DFT results

We ran PBE+U on TiVO₄ [P2₁/m, no. 11] and found that its largest atomic spin magnetic moment is 0.994 μB.